Calculated properties

[HSE06+SOC] rocksalt yttrium bismuthide [Fm-3m, No. 225]: intrinsic thermopower at room temperature with a scattering rate proportional to the density of states = -1 μV/K, intrinsic thermopower at 600 K with a scattering rate proportional to the density of states = -2 μV/K, intrinsic thermopower at 900 K with a scattering rate proportional to the density of states = -3 μV/K
[r2SCAN+SOC] InSbSe [Pm] (remark: The undoped crystal's own electrons and holes change the coefficient by 10 μV/K or more up to 10¹⁸ per cm³ at 900 K, and the second set's often at heavier doping and lower temperature too. Those values hang on the gap, and on giving electrons and holes the same relaxation time. r2SCAN usually makes a gap too narrow. HSE06 gives these bands a gap of 1.30 eV): intrinsic thermopower at 600 K with a scattering rate proportional to the density of states = -662 μV/K, intrinsic thermopower at 900 K with a scattering rate proportional to the density of states = -411 μV/K